Simulation summary

Within r2SCAN+rVV10 with HSE06 band edges, P-4m2 InGaAs2(100) [zincblende (110)] on Imma MgB7(010) is found to have a valence-band edge of InGaAs₂ above that of MgB₇ of 0.139 eV and a conduction-band edge of InGaAs₂ above that of MgB₇ of -1.46 eV.
Fm3̄m Cu(100) covered by R3̄m Bi₃Se₄(0001), coincidence cell 4 was studied in r2SCAN+rVV10, where its work of separation (WoS) equals 1.57 J m-2, its shortest distance across the interface equals 2.38 Å and its contact potential difference V_CPD equals -0.224 eV.
Within r2SCAN+rVV10 with HSE06 band edges, P42/mnm RuO2(101) on P42/mnm MgF2(101), fit 2 (remark: this method failed a lab check: a barrier's change between two metals on one substrate) is found to have an n-type barrier height of 4.72 eV and a p-type barrier height of 4.91 eV.
Bi(0001) in contact with Ta-terminated Ta₂AlC(0001) was studied in r2SCAN+rVV10, where its interfacial cleavage energy equals 1.76 J m-2, its effective work of adhesion min(W_sep, 2γ_metal) equals 0.622 J m-2, its angle of contact equals 0 degrees and its interfacial distance equals 2.47 Å.
Within r2SCAN+rVV10, F4̄3m BN(100) covered by P4₂/mcm AgTaF₆(001) is found to have a work of separation (WoS) of 0.722 J m-2, a shortest distance across the interface of 1.52 Å and an interfacial dipole of -0.725 eV.
Gd3Os (space group Pnma) was studied in r2SCAN meta-GGA, where its modulus of rigidity equals 26 GPa and its Young's modulus equals 68 GPa.
Within r2SCAN+rVV10, Pnma TiSi(110) covered by Pm3̄m TbMg(100) is found to have a work of separation (WoS) of 2.72 J m-2, a shortest distance across the interface of 2.73 Å and a contact potential difference V_CPD of -1.20 eV.
Within r2SCAN+rVV10, P-4m2 AlGaAs2(100) [zincblende (110)] on Pm-3m SrTiO3(110) is found to have a work of separation (WoS) of 1.71 J m-2, a shortest distance across the interface of 1.81 Å and an interfacial dipole of 1.31 eV.
Pnma Ca₂SiO₄(100) covered by Fm3̄m Pb(110) was studied in r2SCAN+rVV10, where its shortest distance across the interface equals 2.52 Å and its interfacial dipole equals 1.90 eV.
Fm3̄m PbSe(100) covered by P6₃/mmc AuSn(101̄1) was studied in r2SCAN+rVV10 (remark: this method failed a lab check: work of separation), where its work of separation (WoS) equals 0.819 J m-2.
Fd3̄m ScNi₂(100) covered by I4₁/amd Sn(100), coincidence cell 3 was studied in r2SCAN+rVV10, where its work of separation (WoS) equals 2.76 J m-2, its shortest distance across the interface equals 2.41 Å and its contact potential difference V_CPD equals -0.242 eV.
R3̄c Zr₃O(101̄1) covered by I4₁/amd Sn(110), coincidence cell 4 was studied in r2SCAN+rVV10, where its work of separation (WoS) equals 2.73 J m-2, its shortest distance across the interface equals 2.73 Å and its contact potential difference V_CPD equals 1.36 eV.
Within r2SCAN+rVV10, F-43m BeS(111)B on R-3m RbHoO2(0001) is found to have a work of separation (WoS) of 1.40 J m-2, a shortest distance across the interface of 1.45 Å and an interfacial dipole of 6.35 eV.
Within r2SCAN+rVV10, R3̄c IrF₃(011̄2) covered by Pbcn Mo₂C(010) is found to have a shortest distance across the interface of 2.13 Å and an interfacial dipole of -3.21 eV.
the AuCo/Al₂O₃ interface was studied in r2SCAN meta-GGA (remark: a learned potential made the glass), where its vacuum work function of the separated metal slab equals 4.94 eV and its W_sep (unrelaxed) equals 0.681 J m-2.
a vertical HfSSe/ZrSe₂ heterostructure of monolayers was studied in r2SCAN+rVV10, where its interfacial binding energy (E_b) equals 13.9 meV/Å², its interlayer distance equals 3.41 Å and its interfacial dipole equals -0.0267 eV.
Within r2SCAN+rVV10 with HSE06 band edges, a Pm3̄m CuAu₃(100)/P4₂/nmc HgI₂(001) stack (remark: this method failed a lab check: a barrier's change between two metals on one substrate) is found to have an n-type barrier height of 0.0723 eV and a p-type barrier height of 1.70 eV.
a vertical BiClTe/ZrS₃ heterostructure of monolayers was studied in r2SCAN+rVV10, where its interfacial binding energy (E_b) equals 13.7 meV/Å², its interlayer distance equals 3.54 Å and its interfacial dipole equals 0.00317 eV.
Tm/CdS(0001) was studied in r2SCAN meta-GGA, where its interfacial energy per unit area (γ_int) equals -4.72 J m-2.
C2/m Ni₃Sn₄(001) covered by I4/mmm In(101), coincidence cell 2 was studied in r2SCAN+rVV10, where its work of separation (WoS) equals 1.46 J m-2, its shortest distance across the interface equals 2.69 Å and its contact potential difference V_CPD equals -0.422 eV.
Within r2SCAN+rVV10 with HSE06 band edges, a R3̄m Bi(011̄2)/Ia3̄ Sc₂O₃(110) stack (remark: this method failed a lab check: a barrier's change between two metals on one substrate) is found to have an n-type barrier height of 2.68 eV and a p-type barrier height of 3.00 eV.
Within r2SCAN+rVV10, Fm-3m Pd(100) on P-3m1 Ba3MgNb2O9(01-11) (remark: this method failed a lab check: work of separation) is found to have a work of separation (WoS) of 1.83 J m-2.
Within derived from HSE06 and from an estimate of the branch point (r2SCAN), orthorhombic Ga₂SrSi₂O₈ (space group Pnma) is found to have a shifted branch-point energy relative to the conduction band minimum of -1.908 eV.
Within r2SCAN meta-GGA, cubic La₂O (space group Fd3̄m) is found to have a modulus of rigidity of 21 GPa and a Young's modulus of 55 GPa.
R3̄m Bi₂Te₃(0001) covered by Cmcm SrSn(010) was studied in r2SCAN+rVV10 (remark: this method failed a lab check: work of separation), where its work of separation (WoS) equals 0.719 J m-2.
the Fm3̄m LiBr(100)/Fd3̄m MgAl₂O₄(110) interface was studied in r2SCAN+rVV10 with HSE06 band edges, where its valence-band edge of LiBr above that of MgAl₂O₄ equals 1.01 eV and its conduction-band edge of LiBr above that of MgAl₂O₄ equals -0.128 eV.
Within HSE06 with spin-orbit coupling where it matters, over all directions, monoclinic Mg₂Si₂AsP₃ (space group C2) is found to have a CBM effective mass of 0.35 m_0.
Within r2SCAN+rVV10 with HSE06 band edges, Pm-3m HoRh(111) on R-3m Ge4As2Te7(0001) (remark: this method failed a lab check: a barrier's change between two metals on one substrate; 4f levels left out) is found to have a p-type barrier height of -0.234 eV.
V(110) on YOF(0001) (rhombohedral oxyfluoride structure) was studied in r2SCAN+rVV10 with HSE06 band edges, where its n-type barrier height equals 2.35 eV.
rhombohedral Sc₈CN₃ (space group R3̄m) was studied in r2SCAN meta-GGA, where its average volume per atom equals 16.3 Å3/atom.
Within r2SCAN+rVV10 with HSE06 band edges, a Fm3̄m Au(111)/F4̄3m BP(110) stack, coincidence cell 2 (remark: this method failed a lab check: a barrier's change between two metals on one substrate) is found to have an n-type barrier height of 1.13 eV and a p-type barrier height of 0.820 eV. When Au on BP is measured, the Schottky barrier for holes is 0.87 eV (300 K, p-type).
Within r2SCAN+rVV10 with HSE06 band edges, P21/c PrCuS2(110) on I-42d CuAlTe2(103) (remark: 4f levels left out) is found to have a valence-band edge of PrCuS₂ above that of CuAlTe₂ of -0.0730 eV and a conduction-band edge of PrCuS₂ above that of CuAlTe₂ of -0.127 eV.